Calculated properties

We ran rev-vdW-DF2//r²SCAN+rVV10 on the etch step (*N)2SiF2 + HF(g) + H2O(g) → (*N)SiF3 + *NH + H2O(g) (HF breaking the Si-N back bond, with H2O as the proton's relay; once the site has reacted with 1 HF) on (101̄0)-oriented β-Si₃N₄ covered by NH₂ and NH species at respective areal densities of 4.5 and 4.5 per nm² (supercell cross-section 1.32 nm²) (remark: not checked against measurements; other bonds change too) and found that its E(separated products) − E(separated reactants) at the best site found is -1.06 eV.
We ran r²SCAN ΔSCF on HSE06 geometries on a Si atom (bonded to 3 O at 1.62 to 1.64 Å and 1 C at 1.96 Å; 1.0 Å from the defect's centre; 1.4 Å into the amorphous SiO2 from the interface at the C face (000-1) of 4H-SiC) at an O vacancy (charge 0; 0.6 Å into the amorphous SiO2 from the interface at the C face (000-1) of 4H-SiC) in a stack of nitrided SiO₂/4H-SiC (polar faces) (remark: atoms' shifts narrowly missed their lab check; one small model of the interface; a lower structure may be missing; the frozen core made Si's shifts 12% too large in test molecules) and found that its Si 2p chemical shift relative to the same atom in the absence of the defect is -0.06 eV.
When an ordered monolayer of the amine C10H6F17N (R-NH2 → RNH2*, R = 1H,1H,2H,2H-perfluorodecyl) on bare tetragonal SrTiO3(001), SrO-ended (surface density 2.2 molecules per nm², 2 in each cell) is calculated with r²SCAN+rVV10 on rev-vdW-DF2 geometries (remark: not checked against measurements), the per-molecule reaction energy ΔEr (from the uncoated surface and gaseous reactant, ΔEr < 0 favorable) is -1.58 eV.
We ran r²SCAN on an interstitial I atom (Iᵢ) in molybdenum in Im3̄m, cubic (minimum-energy I site, 9 Mo in the coordination shell, with Mo dislodged from host lattice sites) and found that its I Bader charge is -0.60 e and its iodine atomic volume V from Bader partitioning is 18.6 Å³.
We ran BEEF-vdW on rev-vdW-DF2 geometries on an ordered monolayer of the carboxylic acid C3H6O2 (R-COOH → RCOO* + ½ H2, R = ethyl) on pristine Au(111) (surface density 3.92 molecules per nm², 2 in each cell) (remark: this kind of calculation missed its lab check; such changes were mostly too negative; without the herringbone reconstruction) and found that its work function shift relative to the uncoated surface is -0.63 eV.
We ran HSE06 on r²SCAN geometries on a Ga atom (with a share of the trapped electrons; neighbours O at 1.88, 1.90 and 1.94 Å; nearest metal In at 2.86 Å; 1.31 Å from the defect) at an O vacancy (charge 0; the missing O was bonded to 2 In and 2 Ga; nearest metals Ga at 1.3 Å, In at 1.9 Å, In at 2.2 Å, Ga at 2.6 Å and Ga at 3.6 Å) in amorphous In-Ga-O with In:Ga = 1:1 (remark: such values missed their lab check; a learned potential made the glass) and found that its ⁷¹Ga C_Q is -16.8 MHz and its η (EFG) is 0.61.
When Au at the coincidence interface of Mo(110) with Ru(0001) (one solute atom per 1.05 nm², matched at 15:16 surface cells, rotated by 24.7°, Ru strained by 3% and 0.9%) is calculated with r²SCAN (remark: not checked against measurements; an idealized interface, with no sites tried inside the Ru), the surface segregation energy, substitutional solute in bulk Mo to the Mo fracture surface, negative if bound is -1.75 eV.
When an O atom (neighbours Ga at 1.87 Å (which has 4 O), Zn at 1.92 Å (4 O), In at 2.21 Å (6 O)) in amorphous oxide with a metal composition of In:Ga:Zn = 1:4:1 (pristine structure from quench run 1, 1 eV line broadening, absolute energy scale set by the measured peak of ZnO) is calculated with r²SCAN with half a core hole (remark: not checked against measurements; a learned potential made the glass), the O K-edge XAS peak cross-section (1st of 3 peaks) is 1.13 Mb, the σ_peak (O K-edge, 2nd of 3 peaks) is 1.09 Mb and the peak absorption cross section σ_peak at the oxygen K edge (3rd peak out of 3) is 0.49 Mb.
When gaseous CrCp(CO)(NO) (name: carbonyl(cyclopentadienyl)(nitrosyl)chromium) is calculated with ωB97X-D3(BJ), the zero point energy (ZPE) is 2.735 eV.
When the reaction Al(CH3)3* → Al(CH3)2* + CH3* on Ru(0001) precovered with 5.9 Cl per nm² (1.02 nm² cell) is calculated with rev-vdW-DF2 (remark: this method missed its lab check on clean surfaces' barriers), the reaction barrier measured from the adsorbed reactant is 0.12 eV and the saddle-point energy with respect to the gaseous reactant is -1.10 eV.
When F-43m GaP containing 7.7×10²⁰ cm⁻³ of Si_P defects (3.12% of P sites) (regularly spaced neutral dopants, constrained to the pristine r2SCAN cell, no SO coupling) is calculated with r²SCAN (remark: not checked against measurements), the ΔE on doping of the lowest split VBM level is -0.648 eV, the spectral weight of the lowest sublevel of the split valence band edge is 9 %, the doping shift ΔEv of the second-lowest-energy component of the split VB edge is 0.162 eV and the spectral weight of the second-lowest sublevel of the split valence band edge is 90 %.
We ran GGA-PBEsol on a Sb adatom on Rh(110) and found that its shortest adatom–Rh bond length at the global-minimum site is 2.65 Å, its height h at the preferred adsorption site, above the top atom of the clean surface is 1.39 Å, its net atomic charge from Bader analysis at the most stable site is 0.36 e and its adatom spin moment magnitude (Hirshfeld) at the preferred adsorption site is 0.00 Bohr magnetons.
We ran HISS on Y on Zr's site next to interstitial H in HfZrO4 in Pc (net spin 1 μB at charge +1 and 0 μB at charge 0, in a metastable form at charge 0) (remark: the same atoms are lower as another defect; such values missed their lab check) and found that its ΔE_rel at q = +1, initial geometry q = 0 is 1.29 eV, its mean number of phonons emitted (Huang–Rhys factor) on relaxing in charge state +1 from the charge 0 geometry is 39, its effective mode energy in charge state +1, one-dimensional +1/0 configuration coordinate is 28 meV, its ΔE_rel at q = 0, initial geometry q = +1 is 1.46 eV, its mean number of phonons emitted (Huang–Rhys factor) on relaxing in charge state 0 from the charge +1 geometry is 42 and its effective mode energy in charge state 0, one-dimensional +1/0 configuration coordinate is 30 meV.
We ran ωB97X-D3(BJ) on the gas-phase reaction MoOCl4 + Si(OH)3(Si(OH)3) → MoO(Si(OH)3)Cl3 + SiCl(OH)3 (second reactant: a molecular model of an oxygen vacancy, which is an Si-Si bond; surface modeled: silica) and found that its newly formed Si–Cl bond distance in product 2 is 2.06 Å, its Mayer bond order (MBO) of the newly formed Si–Cl bond in the second product is 1.13 and its Si Hirshfeld charge (product 2) is 0.52 e.
When a Si atom (in BrSi; bonded to Br, and to 4 Co of the surface) of reacted SiBr4 (split into BrSi (on Co) and 3 × Br (on Co)) on pristine Co(0001) (at a coverage of 1.19/nm²) is calculated with r²SCAN on r²SCAN+rVV10 geometries (remark: other products may be lower), the ground-state partial charge on Si from Bader analysis is 0.91 e, the QTAIM charge of Si in the presence of the core hole, including the hole's charge is -0.02 e and the change in adsorbate Bader electron population from the ground state to the core-hole state (overestimates electron transfer) is 1.60.
When the 12 O atoms (those within 4 Å of the defect) at an O vacancy holding one H (charge +1; as H on metal; the missing O was bonded to 2 In and 2 Zn; nearest metals Zn at 1.8 Å, In at 2.0 Å, In at 2.5 Å, Zn at 2.7 Å and In at 3.5 Å) in amorphous oxide with a metal composition of In:Ga:Zn = 2:1:3 is calculated with r²SCAN (remark: not checked against measurements; a learned potential made the glass; without the cell's charged background, about 0.2 eV higher per unit of positive charge), the average initial-state O 1s core-level binding energy shift relative to the same atoms in the defect-free structure is 0.18 eV.
When gaseous Cu(nacnac)(OH2) (name: aqua(N,N'-dimethyl-2,4-pentanediiminato)copper) is calculated with ωB97X-D3(BJ), the Hirshfeld atomic charge of Cu is 0.28 e, the Hirshfeld charge on the N,N'-dimethyl-2,4-pentanediiminato ligand is -0.41 e and the Hirshfeld fragment charge, H₂O is 0.14 e.
When an O atom (bonded to 2 In and 2 Zn at 2.00 to 2.21 Å) in amorphous In-Zn-O with In:Zn = 1:1 (quenched sample no. 5, free of defects) is calculated with r²SCAN with semicore states (remark: such values missed their lab check; a learned potential made the glass), the electric quadrupole coupling constant C_Q of the O-17 nucleus is 1.27 MHz.
We ran transition-state theory on rev-vdW-DF2//r²SCAN+rVV10 on the reaction O-V(C5H5)* + H2O → O-V(OH)* + CpH (co-reactant's ligand exchange; following O-H* + VCp2 → O-V(C5H5)* + CpH; the grafted V is bonded to one O and one OH of the surface) on hydroxylated α-cristobalite SiO₂(101) with 4.9 single silanols per nm² (periodic surface cell, 1.63 nm²) (remark: r2SCAN+rVV10 missed its lab check on barriers; a lower path may exist; the products lie above the transition state) and found that its log10 of the number of barrier crossings per second per free site from the gas at 1 Torr, 100 °C is -0.9, its log10 of the number of barrier crossings per second per free site from the gas at 1 Torr, 200 °C is -0.4, its log10 of the number of barrier crossings per second per free site from the gas at 1 Torr, 300 °C is -0.1, its log10 of the number of barrier crossings per second per free site from the gas at 1 Torr, 400 °C is 0.1, its log₁₀ of the first-order rate constant for reaction from the adsorbed state, in s⁻¹, at 100 °C is 0.5 and its log₁₀ of the first-order rate constant for reaction from the adsorbed state, in s⁻¹, at 200 °C is 2.9.
When the reaction Ge-Se + CH3OH → Ge-OCH3 + H-Se of one molecule with one Ge-Se bond in amorphous GeSe (at one 2.41 Å bond picked for a low transition state and for a low product, with the attacked Ge bonded to 1 Se and 3 Ge, and the leaving Se to 2 Ge at an angle of 113° to the bond) is calculated with r²SCAN+rVV10 (remark: a learned potential made the glass; the attacked bond doesn't fully break), the zero-point energy (ZPE) contribution to the transition state energy, referenced to the isolated molecule and the empty glass is -0.12 eV and the zero-point vibrational energy correction to the reaction energy (isolated molecule and bare glass as reactants) is -0.08 eV.
We ran DD-PBE0 on HSE06 geometries on a F–Be defect pair (Fᵢ–Be_Si) in 4H-carborundum in P6₃mc, hexagonal (4H polytype, charge 0, spin 1/2, on the hexagonal site of Si, about Cs symmetry, nucleus: C with 3 Si at 1.84 to 1.85 Å, with the most spin) and found that its A_iso(¹³C) is 65.9 MHz, its anisotropic ¹³C HFC A_aniso (A∥ = A_iso + 2A_aniso) is 59.5 MHz and its Voronoi spin population of the atom is 0.630 electrons.
We ran PBEsol + Kubo-Greenwood on randomly distributed substitutional Cl on Si sites in titanium disilicide in Fddd, orthorhombic (Si-site fraction 18%, overall site fraction 11.9/100, no phonons, direction-averaged) and found that its residual electrical resistivity is 165 μΩ cm and its concentration-normalised residual resistivity of the defects is 14 μΩ cm per % of sites.
We ran GGA-PBEsol on a single Co adatom at a B step (with a triangular microfacet) of Ti(0001) (remark: the same calculation in r2SCAN+rVV10 missed its lab check on metal adatoms) and found that its adatom adsorption energy at the lower step edge, referenced to the isolated atom (negative if bound) is -6.289 eV.
When an O atom (neighbours Ga at 1.80 Å (which has 4 O), In at 2.05 Å (6 O), In at 2.11 Å (6 O)) in amorphous In-Ga-O with In:Ga = 2:1 (defect-free melt-quenched model 1, after rearrangement to a lower-energy configuration, 1 eV broadening, energies calibrated against the measured peak of ZnO) is calculated with r²SCAN with a full core hole (remark: not checked against measurements; a learned potential made the glass), the O K-edge XAS peak cross-section (1st of 2 peaks) is 1.02 Mb and the σ_peak (O K-edge, 2nd of 2 peaks) is 0.94 Mb.
We ran r²SCAN on Mn at the Si position (Mn_Si) in rhodium monosilicide in Pnma, orthorhombic (chemical potentials bounded by the elemental phases or spontaneous vacancy formation, competing compounds not considered) (remark: not checked against measurements) and found that its Mn impurity formation energy in the Rh-rich limit, referenced to bulk Mn is 0.26 eV and its Mn impurity formation energy in the Si-rich limit, referenced to bulk Mn is 1.95 eV.
When the decomposition of SiH₃Cl* to SiH₂Cl* + H* over Co/Si-terminated CoSi(100) in the presence of coadsorbed CO (3.4 nm⁻²) (cell cross-section 1.17 nm^2) is calculated with optB88-vdW//rev-vdW-DF2 (remark: the same calculation in rev-vdW-DF2 missed its lab check on clean surfaces' barriers; the clean surface's value is doubtful), the ΔETS relative to the clean surface (gas-phase reference for both) is -0.14 eV.
We ran RPBE//rev-vdW-DF2 on the decomposition of surface-bound HCOOH to surface-bound HCOO and H on Ir(111) with 2.9 coadsorbed CH₂CHCH₂ per nm² (cell cross-section 1.03 nm^2) (remark: not checked against measurements) and found that its reaction energy relative to isolated adsorbed species, without coadsorbate interactions is -0.29 eV.
We ran binary-encounter-Bethe (BEB) theory on G0W0 levels//ωB97X-D3(BJ) on gaseous PH2Br (name: bromophosphine) (remark: this method missed its lab check) and found that its peak total electron-impact ionisation cross-section is 8.95 Å².
When interfacial Sb in the Mo(110)/Ti-TiN(111) coincidence interface (Ti-terminated TiN) (1 solute per 0.98 nm², 14:13 surface unit cell match, twist angle 0.8°, TiN strain 0.2% and -2.7%) is calculated with RPBE (remark: the same calculation in r2SCAN missed its lab check; an idealized interface, with no sites tried inside the TiN), the ΔW_sep per solute atom (Rice-Wang), solute on the TiN fracture surface, negative for embrittlement is -1.84 eV.
When the wet-chemical oxidation of silicon by an aqueous HCl/H₂O₂ mixture as modeled at the Si-Si bond of the SiH(SiH₃)F-SiH₃ cluster (multi-step oxidation pathway, 3 extra explicit waters, 1 mol L⁻¹ pre-associated etchant) is calculated with ωB97M-V/SMD//B3LYP-D4 (remark: this method missed its lab check), the G(reactant complex) − G(separated reactants) at 25 °C is 8.3 kJ/mol, the ΔG of the adduct intermediate with respect to the separate reactants at 25 °C is 64.9 kJ/mol, the Gibbs energy of the second transition state relative to the separated reactants (2 Si-O bonds form, Si-Si breaks, O-O breaks and H transfer, 25 °C) is 97.1 kJ/mol and the product-complex free energy at 25 °C, referenced to the free reactants is -513.8 kJ/mol.
We ran r²SCAN+rVV10 on H-terminated diamond(100)-(2×1), one H per dimer atom, after adsorption of 2.0 HF per nm² (1.01 nm^2 surface supercell) (remark: a rebuilt layer, which a real surface needn't reach) and found that its nbb,broken per simulation cell is 1.
When tetragonal (P42/nmc) Hf₀.₅Zr₀.₅O₂:Sr with Sr at a cation-site fraction of 6.25% and compensating V_O at an O-site fraction of 3.12% (on a (111) polar-phase template at 0% epitaxial strain, in its own energetically favored orientation, one Hf₁₅Zr₁₅Sr₂O₆₂ quasirandom configuration) is calculated with GGA-PBEsol (remark: the same calculation in r2SCAN+rVV10 missed its lab check; the tetragonal cell is distorted, and is tetragonal only on average), the energy relative to the polar o-phase (Pca2_1) film is -17.9 meV per formula unit.